First-principles data

r2SCAN ΔSCF on r2SCAN+rVV10 geometries run on bare β-Ga2O3(010), surface Ga atom (bonded to 4 O; 0.7 Å below the adsorbate-free surface's top heavy atom) beside intact adsorbed MoF6, coverage 0.73 per nm² (remark: its lab check passed, but had no case like this; the surface is metastable, as it has a lower form; partly dissociated, with a bond stretched by over 18%; its calibration, in a metal, may not carry over; at best metastable, as a reacted form is lower; a bond of the surface opens) finished: Ga 2p3/2 core ionization energy (relative to the vacuum level of the surface with no adsorbate, calibrated using one experimental peak) = 1123.61 eV